{"compound": "adsorbed N(CH3)2 layer on ZrAl3(110) (D0₂₃ structure, Al-terminated)", "system": "1.47 nm² cell", "method": "rev-vdW-DF2", "remark": "not checked against measurements", "mean formation energy per adsorbate (4.8 per nm², against CH4(g), NH3(g) and H2(g)) [eV]": 0.92, "mean formation energy per adsorbate (5.4 per nm², against CH4(g), NH3(g) and H2(g)) [eV]": 1.11, "mean formation energy per adsorbate (6.1 per nm², against CH4(g), NH3(g) and H2(g)) [eV]": 1.40}
{"compound": "NH* on Al/Cu-terminated η2-CuAl(001) (b < c < a)", "system": "1.23 nm² cell", "method": "RPBE//rev-vdW-DF2", "remark": "not checked against measurements; the surface itself rearranges; at best metastable in rev-vdW-DF2", "mean formation energy per adsorbate (8.9 per nm², against NH3(g) and H2(g)) [eV]": -0.23}